Q: What does optB88-vdW//r2SCAN+rVV10 give for the reaction C3H9Si* + HNMe2 → C5H15NSi + H* (HNMe2 = dimethylamine) at a full inhibitor layer of (dimethylamino)trimethylsilane (bound by SiMe3(NMe2) + H* → SiC3H9* + C2H7N; 0.7 per nm²) on methylated amorphous SiO2 (a model of SiOCH), with 2.8 Si-CH3 and 1.4 OH per nm² (1.45 nm² cell) (remark: r2SCAN+rVV10 missed its lab check on layers' densities and losses; a higher saddle may lie on the way; one patch of a glass that a learned potential made; the slab may have a lower form)?
A: The transition-state energy relative to the adsorbed state is 1.06 eV and the transition-state energy relative to the separated reactants is 0.60 eV.

Task: estimate the r2SCAN+rVV10 result for (dimethylamino)dimethyl(3,3,3-trifluoropropyl)silane adsorbed on bare TiN(100) surface (1.16 nm² periodic slab model) (remark: not checked against measurements).
Answer: E_ads of the molecule (negative = bound) -1.40 eV